DFT results

compound	symmetry	system	method	remark	result
rhombohedral ScNi₂TaO₆	R3	-	DFT (PBEsol)	doubtful	mh* (harmonic average over directions) 3.402 m_0
perovskite lanthanum lutetium oxide	-	biaxially strained by -3.6% in the (100) plane	r2SCAN meta-GGA	-	mh* (harmonic average over directions) 1.151 m_0; strain energy per atom 32.50 meV/atom; average in-plane normal stress (+ tensile, − compressive) -11.68 GPa